First-principles data

At the r2SCAN+rVV10 level, Rb3MnCl5 (I4/mcm) shows a calculated electronic band gap of 3.9 eV.

At the optB88-vdW level, HfTi2N2 (Immm) shows a calculated electronic band gap of 0.0 eV.

At the r2SCAN level, Pb3STe2 (Immm) ((010) in-plane biaxial strain of +3%, no out-of-plane cell relaxation) shows a calculated electronic band gap of 0.8 eV.

According to TM, SnSi3O8 (Cmmm) has a calculated electronic band gap of 3.6 eV.